Computed values

1. SrPtGeO5 (space group C2/c), electrons: r2SCAN with spin–orbit coupling (remark: The undoped crystal's own electrons and holes change the coefficient by 10 μV/K or more up to 10¹⁸ per cm³ at 600 K and up to 10¹⁹ at 900 K, and the second set's often at heavier doping and lower temperature too. Those values hang on the gap, and on giving electrons and holes the same relaxation time. r2SCAN usually makes a gap too narrow. HSE06 gives these bands a gap of 1.90 eV) peak τ-scaled power factor σS²/τ at 300 K 5.2 ×10¹⁰ W/(m K² s), peak τ-scaled power factor σS²/τ at 600 K 13 ×10¹⁰ W/(m K² s), peak τ-scaled power factor σS²/τ at 900 K 22 ×10¹⁰ W/(m K² s)
2. YAgSn2Se4 (space group P2/m), electrons: r2SCAN with spin–orbit coupling (remark: The undoped crystal's own electrons and holes change the coefficient by 10 μV/K or more up to 10¹⁸ per cm³ at 600 K and up to 10¹⁹ at 900 K, and the second set's often at heavier doping and lower temperature too. Those values, of which some even have their sign reversed, hang on the gap, and on giving electrons and holes the same relaxation time. r2SCAN usually makes a gap too narrow. HSE06 gives these bands a gap of 0.90 eV) peak τ-scaled power factor σS²/τ at 300 K 19 ×10¹⁰ W/(m K² s), peak τ-scaled power factor σS²/τ at 600 K 45 ×10¹⁰ W/(m K² s), peak τ-scaled power factor σS²/τ at 900 K 73 ×10¹⁰ W/(m K² s)